| compound | symmetry | case | theory | remark | result |
|---|---|---|---|---|---|
| MgCdSe2 | P-4m2 | P substituting for Se, 1 in 16 | r2SCAN+rVV10 | doubtful: it includes the strain energy of another functional's geometry | ΔE_sub 2.85 eV |
| Sc5RhPd4 | P4/mmm, #123 | - | r²SCAN | - | N(E) within ~0.4 eV of EF 0.626 states/eV per atom |
| ordered Mg0.4Cd0.6O | Imm2, #44 | - | r²SCAN | - | V/N 14.4 A^3/atom |
| CoNi2Al4 (100) surface | C2/m, #12 | 13.1 Å slab | r²SCAN | - | mean nearest-neighbour distance 2.406 angstrom; film thickness (nucleus to nucleus) 12.14 angstrom; closest atom–atom distance 2.362 angstrom |
| MgRh2Si | Fm-3m | - | MS-B86bl | doubtful | N(E) within ~0.4 eV of EF 0.325 states/eV per atom |
| CsCrSe2 | R-3m | Sb substituting for Se, 1 in 14 | r²SCAN | - | lattice parameter along the a axis 3.942 angstrom; unit-cell parameter c 24.04 angstrom; average of the 3 shortest interatomic distances from the doping site 2.730 angstrom; relative change in volume per atom 2.029 % |
| CaMg2Zn9 (100) surface | C2/m, #12 | 12.7 Å slab | HSEsol | doubtful: it includes the strain energy of another functional's geometry | γ_surf 1.06 J/m^2 |
| Rb2MgCl2Br2 (100) surface | I4/mmm, #139 | 7.5 Å slab | HSEsol | - | calculated smallest valence-to-conduction band gap at the same k-point 4.809 eV |
| Rh4CuNi3Al4 | Amm2, #38 | - | PBEsol | - | V/N 14.9 A^3/atom |
| Cu2HgSiSe4 | Pmn21, #31 | arsenic substituting for silicon, substituted fraction x = 1/4 | r²SCAN | - | lattice parameter along the a axis 8.064 angstrom; length of lattice vector b 6.867 angstrom; unit-cell parameter c 6.616 angstrom; average of the 4 shortest interatomic distances from the doping site 2.517 angstrom; relative change in volume per atom 1.645 % |
| CaYAgIn | F-43m, #216 | germanium substituting for indium, substituted fraction x = 1/8 | r²SCAN | - | N(E) within ~0.4 eV of EF 0.456 states/eV per atom |
| MoW5S3Te9 | P3, #143 | close dopant pair | vdW-DF-cx | - | calculated occupied-unoccupied gap 0.000 eV |
| Zn4SSe3 | Cm | (010) surface, 7.9 Å film | HSE06 | - | mean nearest-neighbour distance 2.358 angstrom; film thickness (nucleus to nucleus) 6.418 angstrom; closest atom–atom distance 2.275 angstrom |
| YHOSe (010) surface | P21/m, #11 | 13.8 Å slab | r²SCAN | - | ionization potential (IP) 5.05 eV |
| CuSbSF2 | Cmcm, #63 | - | PBEsol | - | direction-averaged optical dielectric constant 6.299; n_avg (long-wavelength limit, mean over directions) 2.510 |
| rocksalt LaSe | Fm-3m, #225 | - | rev-vdW-DF2 | - | N(E) within ~0.4 eV of EF 0.598 states/eV per atom |
| CdZnSe2 | Pmn21 | - | mTASK | - | CBM effective mass 0.16 mₑ |
| Fe5Co2 | R-3m, #166 | - | MACE-MPA-0 (machine-learned potential) | - | B0 215 GPa |
| Ta8Cd2C4AsP | Imm2, #44 | - | PBEsol | doubtful: it relaxed to a cell whose proportions differ from the given one's by over 8% | calculated VBM–CBM gap 0.00 eV |
| MgCd5Te6 | P-4m2, #115 | - | HSE06 | - | calculated largest eigenvalue gap in the neighborhood of the Fermi level 1.740 eV; calculated occupied-unoccupied gap 1.740 eV |
| CaLaRh2 | P4/mmm | neutral La vacancy, 32-atom cell, from the pure elements | PBEsol | - | ΔEf 3.94 eV |
| MnCo3Ga4 (110) surface | P4/mmm, #123 | 9.9 Å slab | PBEsol | - | work function 4.85 eV |
| CsP2H3O6 | P-1, #2 | silicon substituting for phosphorus (site 2 of 2), substituted fraction x = 1/4 | PBEsol | - | lattice parameter along the a axis 7.475 angstrom; length of lattice vector b 7.655 angstrom; unit-cell parameter c 7.818 angstrom; average of the 3 shortest interatomic distances from the doping site 1.604 angstrom; relative change in volume per atom 1.234 % |
| Ga2AlN2P | Imm2 | (100) surface, 6.8 Å film | PBEsol | - | conduction band minimum below the vacuum level 3.77 eV |